Computed values

When Cd substituting for Si in BaSi2 (P4332) (3.12% Cd) is calculated with HSE06, the theoretical maximum gap around the Fermi energy is 0.391 eV and the theoretical energy separation between the highest filled and lowest empty states is 0.391 eV. Experiment gives undoped BaSi2 (orthorhombic BaSi2 type, Pnma) a band gap of 1.3 eV (300 K, indirect). When triclinic Sn3Ge5SeTe7 (P1, #1) is calculated with TASK, the theoretical maximum gap around the Fermi energy is 0.535 eV and the theoretical energy separation between the highest filled and lowest empty states is 0.535 eV. When AgC2N2H4S (P-1) is calculated with HSE06, the lattice parameter a is 6.116 Å, the unit cell dimension b is 6.628 Å and the c-axis length is 7.440 Å. When P replacing O (site 2 of 2) in cubic Ba2Ir3O9 (I23, #197) (1 in 18) is calculated with mBEEF, the electronic DOS in a window of about ±0.4 eV centered on the Fermi energy is 0.471 states/eV per atom. When a neutral Y vacancy defect (next to 3 Ca, 12 Mg and 1 Y) in trigonal CaMg8Y3 (P3m1, #156) (36-atom cell, from the pure elements) is calculated with PBEsol, the defect formation enthalpy ΔHf is 1.50 eV. We ran HISS on rhombohedral Hf3C2(11-20) (R-3m, #166) (9.8 Å film) and found that its theoretical bandgap energy is 0.00 eV. When V substituting for Zr in ZrRh3Zn2 (P-3m1) (1 in 6) is calculated with r²SCAN, the lattice parameter a is 4.346 Å, the c-axis length is 10.60 Å, the average of the 14 shortest interatomic distances from the doping site is 2.799 Å and the relative change in volume per atom is -1.527 %. We ran r²SCAN on tetragonal BeAg2SiS4 (I-4, #82) and found that its lattice parameter a is 5.628 Å and its c-axis length is 9.650 Å.